Simulation summary

Q: What does rev-vdW-DF2 with spin-orbit coupling give for the SnSe2 monolayer supported on a polar α-In2Se3-like In2Te3 monolayer (2×2/√3×√3 stacking, 30° rotation, mismatch taken up by the polar layer, its sixfold-coordinated side facing SnSe2 and its dipole pointing away) (remark: not checked against measurements)?
A: The valence band offset (SnSe2's edge minus the polar layer's) is -0.297 eV, the valence band edge of SnSe2 relative to the vacuum below the polar layer is -5.171 eV, the conduction band offset (SnSe2's edge minus the polar layer's) is -0.149 eV and the conduction band edge of SnSe2 relative to the vacuum below the polar layer is -4.562 eV.

Q: What does r2SCAN+rVV10 give for wurtzite GaN co-doped with Be (12.5% of cation sites) and Ge (12.5% of cation sites) (cell and ions relaxed to zero stress, single Ga36Be6Ge6N48 SQS cell)?
A: The effective coordination number of N is 3.9 and the mean bond length of N is 1.909 Å.

Q: What does r2SCAN on HSE06 geometries give for Y on Hf's site next to Y on Hf's site in HfSiO4 (I41/amd) (charge 0, spin 1, about C2h symmetry, nucleus: O with 1 Si at 1.60 Å and 2 Hf at 2.13 to 2.29 Å, 2.67 Å from the atom with the most spin, mean of 4 alike) (remark: in a test radical the isotropic part was over 25% off the all-electron value)?
A: The isotropic ¹⁷O hyperfine coupling a is -2.60 MHz and the axial ¹⁷O hyperfine coupling b (A∥ = a + 2b) is -4.81 MHz.

Task: estimate the rev-vdW-DF2//r2SCAN+rVV10 result for the etch step (*Ge)2(*GeH)Ge• + SF4(g) → (*Ge)2(*GeH)GeF + SF3(g) (the dangling bond taking F from SF4) on Ge(100)-(2×1), with one H on each dimer atom (1.28 nm² cell) (remark: not checked against measurements).
Answer: adsorption energy before reaction (negative if bound) -0.46 eV and reaction energy (from the separated reactants to the adsorbed products, before desorption) -1.31 eV

Task: estimate the r2SCAN+rVV10 result for a gain peak (mostly the Ge-H stretch of GeH bonded to Ge and two Si) in the infrared difference spectrum (after less before, reacting groups only, field normal to the surface, 20 cm-1 line width) of the step O-H* + Hf(NMe2)4 → O-Hf(NMe2)3* + HNMe2 on Si0.5Ge0.5(100) with every dimer's Si capped by OH and its Ge by H, the OH groups on alternate sides of the row (A_cell = 1.2 nm²) (remark: one random arrangement of the alloy; the product may have lower forms).
Answer: harmonic wavenumber 2015 cm-1

Q: What does PBEsol give for the band of the C-C stretch of CH bonded to two C and Hf (the lower in wavenumber of 2 such; 2 modes per cell) at the reacting site after the step O-Hf(C5H5)2Cl* + H2O → O-Hf(C5H5)2(OH)* + HCl (earlier: HfCp2Cl2 binds at O-H and loses Cl as HCl) on (101)-oriented alpha-cristobalite SiO2 with 4.9 Q3 Si-OH surface sites per nm² (A_cell = 1.6 nm²) (remark: not checked against measurements; another conformer than in r2SCAN+rVV10; the product may have lower forms)?
A: The infrared intensity (per cell, field normal to the surface) is 7.6 km/mol.

Task: estimate the r2SCAN+rVV10 result for the band of the bend of CH bonded to two C and Hf (the 5th highest in wavenumber of 6 such; 2 modes per cell) at the reacting site after the step HfCp(NMe2)3 → Hf(C5H5)(NMe2)2* + NMe2* on bare p(2x2) Si(100) slab with buckled Si–Si dimers (A_cell = 1.2 nm²) (remark: the product may have lower forms).
Answer: harmonic wavenumber (intensity-weighted mean) 935 cm-1 and harmonic wavenumber with D in place of H 738 cm-1

Q: What does r2SCAN ΔSCF give for an In atom (with a share of the trapped electrons; neighbours O at 2.14, 2.22, 2.23, 2.25 and 2.42 Å; nearest metal Ga at 2.64 Å; 2.36 Å from the defect) at an O vacancy holding one H (charge -1; as H on metal; the missing O was bonded to 3 In and 1 Ga; nearest metals Ga at 1.5 Å, In at 2.4 Å, In at 2.4 Å, In at 2.5 Å and Ga at 3.6 Å) in non-crystalline In-Ga oxide of metal composition In:Ga = 1:1 (remark: not checked against measurements; a learned potential made the glass; it may ionize in a larger cell; metals trap two of the electrons, and in HSE06 such forms are almost never as stable as charge +1; without the cell's charged background, about 0.2 eV higher per unit of positive charge)?
A: The core-level In 3d binding-energy shift (relative to its element's mean in the defect-free film) is -0.49 eV.